Ga solute at the Σ5(310)[001] STGB in fcc Cu, lowest-energy site, one solute atom per 0.81 nm²; r2SCAN; shortest Ga-Cu distance from the solute 2.31 Å; Bader charge of the Ga solute 0.23 e; Voronoi volume of the Ga solute 12.4 Å³